DFT results

Within r2SCAN meta-GGA, GaAlNb7TaGe2 (P1) is found to have a mean interatomic distance between niobium and its 15 nearest neighbouring atoms of 3.078 angstrom.